Computed values

BeCd2HgSe4 in No. 25; PBEsol; ΔE_f: -0.5 eV/atom